DFT results

monoclinic Tl₃PmSb₂S₆ [#12] was studied in r²SCAN+rVV10, where its shortest Sb–S bond length equals 2.75 Å, its shortest Pm–S bond length equals 2.81 Å and its shortest Tl–S bond length equals 3.17 Å. hexagonal TaCrP [#189] was studied in r2SCAN, where its elastic stiffness constant C11 equals 376 GPa, its elastic stiffness constant C12 equals 124 GPa, its elastic stiffness constant C13 equals 160 GPa, its elastic stiffness constant C33 equals 305 GPa and its elastic stiffness constant C44 equals 162 GPa. tetragonal Sr₂PtTiO₆ [#87] was studied in r²SCAN shifted to the HSE06 gap, where its refractive index in the long-wavelength limit equals 2.35, its electronic dielectric constant equals 5.53, its refractive index n (λ = 589 nm) equals 2.47, its optical anisotropy Δn in the long-wavelength limit equals 0.011, its 589 nm birefringence equals 0.021 and its energy at which direct absorption first reaches 1 per micrometre equals 2.92 eV. Na4Ga3Ge3O12Br [P-43n] was studied in r2SCAN, where its DOS effective mass m_d* of the conduction band equals 0.44 m_0, its effective density of states in the conduction band at 300 K equals 7.4e+18 cm^-3, its CB1–CB2 separation equals 1.76 eV, its hole effective mass equals 48 m_0, its hole density-of-states effective mass equals 30 m_0 and its valence band effective density of states N_v at 300 K equals 4.1e+21 cm^-3.